First-principles data

formula	symmetry	system	functional	remark	result
GaPdHf	P-62m	(11-21) face	the study of adsorption in HSE06+D4 (starting from r2SCAN's structures)	-	HSE06-D4 Ead of H -1.10 eV
Au₂Mg	Cmcm	(131) face	the study of adsorption in HSE06+D4 (starting from r2SCAN's structures)	-	HSE06-D4 Ead of H -0.08 eV; adsorption energy E_ads of CO calculated using HSE06 with the D4 dispersion correction -0.37 eV; difference in adsorption energies (H minus CO) at the HSE06-D4 level 0.29 eV
NiCs₂Sb₂	Cmcm	(010) face	the study of adsorption in HSE06+D4 (starting from r2SCAN's structures)	at this coverage	HSE06-D4 Ead of H 0.74 eV; difference in adsorption energies (H minus CO) at the HSE06-D4 level 0.99 eV
Hf₄N₅	I4/m	(001) face	the study of adsorption in HSE06+D4 (starting from r2SCAN's structures)	-	HSE06-D4 Ead of H -0.06 eV
Nb₂₁S₈	I4/m	(110) face	the study of adsorption in HSE06+D4 (starting from r2SCAN's structures)	-	HSE06-D4 Ead of H -1.44 eV
Al₃Hf₃C	Fd-3m	(111) face	the study of adsorption in HSE06+D4 (starting from r2SCAN's structures)	-	HSE06-D4 Ead of H -1.61 eV
Ta₂Hf₃Ge₃	P6₃/mcm	(10-10) face	the study of adsorption in HSE06+D4 (starting from r2SCAN's structures)	-	HSE06-D4 Ead of H -1.461 eV
stannite Cu2HgGeTe4	I-42m	(001) surface	the study of adsorption in HSE06+D4 (starting from r2SCAN's structures)	-	HSE06-D4 Ead of H 0.88 eV
IrNbSi	Pnma	(210) face	the study of adsorption in HSE06+D4 (starting from r2SCAN's structures)	-	HSE06-D4 Ead of H -0.98 eV
IrCuB	Fdd2	(110) surface	the study of adsorption in HSE06+D4 (starting from r2SCAN's structures)	-	HSE06-D4 Ead of H -0.68 eV; HSE06-D4 Ead of S -1.75 eV; difference in adsorption energies ΔE_ads(H) − ΔE_ads(S) from D4-corrected HSE06 1.07 eV
HgCu₂GeTeSe₃	Cm	(010) face	the study of adsorption in HSE06+D4 (starting from r2SCAN's structures)	at this coverage	HSE06-D4 Ead of H 0.77 eV
Au₇Ag	Fm-3m	(111) face	the study of adsorption in HSE06+D4 (starting from r2SCAN's structures)	-	HSE06-D4 Ead of H 0.09 eV; adsorption energy E_ads of CO calculated using HSE06 with the D4 dispersion correction -0.37 eV; difference in adsorption energies (H minus CO) at the HSE06-D4 level 0.46 eV
MoTiC₂	R-3m	(10-14) face	the study of adsorption in HSE06+D4 (starting from r2SCAN's structures)	-	HSE06-D4 Ead of H -0.12 eV; adsorption energy E_ads of OH calculated using HSE06 with the D4 dispersion correction -0.44 eV; difference in adsorption energies (H minus OH) at the HSE06-D4 level 0.32 eV
Ag₂C₃S₃	P-1	(111) face	the study of adsorption in HSE06+D4 (starting from r2SCAN's structures)	at this coverage	HSE06-D4 Ead of H -0.31 eV; difference in adsorption energies (H minus CO) at the HSE06-D4 level 0.24 eV
TlSbSeS	P-1	(010) face, slab: large	the study of adsorption in HSE06+D4 (starting from r2SCAN+rVV10's structures)	at this coverage	HSE06-D4 Ead of H 0.96 eV
Ga₂Ti₆C	P4/mmm	(001) face	the study of adsorption in HSE06+D4 (starting from r2SCAN's structures)	-	HSE06-D4 Ead of H -1.33 eV